Calculated properties

[HSE06] wurtzite GaN [P6₃mc], Sn–C complex (Sn_Ga–C_Ga): binding energy (positive if they attract) (C_Ga(+1) + Sn_Ga(+1) → C_Ga–Sn_Ga(+2)) = -0.34 eV, binding energy (positive if they attract) (C_Ga(+1) + Sn_Ga(+1) + 2 e⁻ → C_Ga–Sn_Ga(0)) = 1.71 eV
[HSE06] (150)-oriented Pb₅ZrTi₄O₁₅ surface [Cmm2], terminated by ZrTi₄O₁₀ over Pb₅O₅, from the bulk band edges: electron affinity = 2.69 eV
[r²SCAN] (001)-oriented LaAgIn₅ surface [P4/mmm], terminated by LaIn over 2 In and, on the other side, terminated by 2 In over Ag: mean surface energy = 0.76 J/m², mean tensile surface stress averaged over directions = 1.3 N/m
[r²SCAN+U] (112̄0)-oriented InAlVF₆ surface [P312], terminated by F over F and F, from the bulk band edges: electron affinity = 2.43 eV
[r²SCAN+rVV10 with HSE06 band edges] GeP₂ [Pbam], S-for-P substitution (S_P), Wyckoff site 4g, x = 0.16, y = 0.3, z = 0: transition level above valence band (+1/-1) = 1.47 eV, transition level below conduction band (+1/-1) = 0.17 eV
[r²SCAN with HSE06 band edges] ScWN₃ [R3c], interstitial N (Nᵢ) (remark: further charges may be stable): emission width at 300 K (hole capture at charge +1) = 0.52 eV
[r²SCAN] (110)-oriented L21 Fe₂TiGa surface, terminated by Fe₂TiGa over Fe₂TiGa: surface energy = 1.79 J/m2
[r²SCAN on a learned potential's paths] BaSc₂(SeO₃)₄ [P1̄], Ba vacancy hopping, ion charge: 2, path: the easiest that leads in all three directions: migration barrier in all three directions = 5.62 eV
[r²SCAN+rVV10 with HSE06 band edges] Ge2P2S6 [Pc], As on S's site, site 2a at 0.2 0.07 0.34: transition level above valence band (+2/+1) = 0.28 eV, transition level below conduction band (+2/+1) = 2.61 eV, transition level above valence band (0/-1) = 1.01 eV, transition level below conduction band (0/-1) = 1.88 eV
[r²SCAN with HSE06 band edges] antifluorite Be₂C, P-for-C substitution (P_C), under the most favorable growth conditions for the defect: formation energy with Fermi level at valence band top (charge +1) = 1.75 eV, formation energy with Fermi level at valence band top (charge 0) = 3.65 eV
[r²SCAN+rVV10 with HSE06 band edges] spinel Y₂MgSe₄, Se vacancy (V_Se) (remark: further charges may be stable): unpaired electrons (charge +2) = 0.00, unpaired electrons (charge +1) = 1, unpaired electrons (charge 0) = 0.00
[HSE06] (001)-oriented La₁₁Y₅O₂₄ surface [C2], terminated by LaO₂ over Y₂O₂, LaO₂ and LaO₂, from the bulk band edges: electron affinity = 0.84 eV